First-principles data

GFN1-xTB (tight binding) run on TiO2(B), under an applied pressure of 6 GPa finished: lowest ω_opt(Γ) (< 0 if imaginary) = 115.6 cm^-1
r2SCAN run on Cd4STe3 [#25] finished: lowest ω_opt(Γ) (< 0 if imaginary) = 32.92 cm^-1
MACE-MPA-0 (machine-learned potential) run on Mo3Nb [#223] finished: lowest ω_opt(Γ) (< 0 if imaginary) = 68.30 cm^-1
PET-OMat-S (machine-learned potential) run on VWN2 [#51] finished: lowest ω_opt(Γ) (< 0 if imaginary) = -42.44 cm^-1
PBE run on rhombohedral CsGeCl3 [R3m], -0.75% biaxial strain in the (0001) plane finished: lowest ω_opt(Γ) (< 0 if imaginary) = 24.66 cm^-1
PBEsol run on InSb-I, (001)-plane biaxial strain: +2% (remark: doubtful: differences from other cells or methods may come from unequal k-meshes, smearings or other settings) finished: lowest ω_opt(Γ) (< 0 if imaginary) = 168.4 cm^-1
PET-MAD-S 1.6 (machine-learned potential) run on Ga2BaH2 [#164], +1.5% axial strain in the [0001] direction finished: lowest ω_opt(Γ) (< 0 if imaginary) = 96.62 cm^-1
MACE-MPA-0+D3(BJ) (machine-learned potential) run on P4O3S3 [#5] finished: lowest ω_opt(Γ) (< 0 if imaginary) = 25.98 cm^-1
PBEsol run on MoSeTe, two-dimensional crystal, uniaxial strain εxx = +3%, x ∥ shortest lattice vector finished: lowest ω_opt(Γ) (< 0 if imaginary) = 136.3 cm^-1
PBEsol run on GaLi2PTe [#123] finished: lowest ω_opt(Γ) (< 0 if imaginary) = 32.10 cm^-1
r2SCAN run on hexagonal WC, [1-100]–[11-20] shear strain: +2.4% finished: lowest ω_opt(Γ) (< 0 if imaginary) = 568.1 cm^-1
PBEsol run on CuSrOTe [#63] finished: lowest ω_opt(Γ) (< 0 if imaginary) = -162.0 cm^-1
r2SCAN run on antiperovskite GaCr3N [#221] finished: lowest ω_opt(Γ) (< 0 if imaginary) = 94.67 cm^-1
EAM (force field) run on Al2CuTi3 [#10] finished: lowest ω_opt(Γ) (< 0 if imaginary) = 66.36 cm^-1
SevenNet-0+D3(BJ) (machine-learned potential) run on hexagonal GaP, +1% axial strain in the [11-20] direction finished: lowest ω_opt(Γ) (< 0 if imaginary) = 79.00 cm^-1
rev-vdW-DF2 run on tetragonal BiOBr [P4/nmm], +0.75% uniaxial strain along [100] finished: lowest ω_opt(Γ) (< 0 if imaginary) = 62.09 cm^-1